First-principles data

DFT (PBE) predicts that Au2PdPt12 [C2/m] has a ΔE_mix vs. R-3m Pt4Pd and R-3m Pt4Au of -6.694 meV/atom. PET-OMat-S (machine-learned potential) predicts that MoSiC2 [R3m] has an isotropic shear modulus μ (Hill approximation) of 66.31 GPa, an E_Hill of 179.3 GPa, a stiffness matrix element C11 of 291.6 GPa, a stiffness matrix element C12 of 133.3 GPa, a stiffness matrix element C13 of 147.6 GPa and a stiffness matrix element C33 of 399.2 GPa.